DFT results

[r²SCAN] Hf2ZrN4 (space group Cmcm) (remark: without LO-TO splitting): maximum zone-center phonon frequency (no LO-TO splitting) = 718 cm^-1